Computed values

triclinic As1 Br1 Cl4 (P1) by r2SCAN+D4 -> net magnetic moment 0.00 μB per atom
orthorhombic RbHS·H2O (Cmc21) by rev-vdW-DF2 -> net magnetic moment 0.00 μB per atom
Ag2Re4O13 (I4/mmm) by r2SCAN -> net magnetic moment 0.00 μB per atom
FeRhF6 (R-3) by PBE -> net magnetic moment 0.00 μB per atom
cubic YPtCu4 intermetallic (F-43m) by r2SCAN -> net magnetic moment 0.00 μB per atom
tetragonal Ag1 B1 Se2 (I-42d) by HSEsol -> net magnetic moment 0.00 μB per atom
rhombohedral LuBr3 (lutetium bromide) (R-3) by r2SCAN+D4 -> net magnetic moment 0.00 μB per atom
rhombohedral Bi3 La1 O2 Se4 (R3m) by HSE06+D3 -> net magnetic moment 0.00 μB per atom
rhombohedral Ag3 Bi1 Cl2 S2 (R-3m) by r2SCAN+rVV10 -> net magnetic moment 0.00 μB per atom
CrIr2Zn (P63/mmc) by r2SCAN -> net magnetic moment 0.00 μB per atom
tetragonal Mn2CoAs (manganese cobalt arsenide) (I41/amd) by r2SCAN -> net magnetic moment 0.31 μB per atom
TlOs2VO8 (C2) by r2SCAN -> net magnetic moment 0.00 μB per atom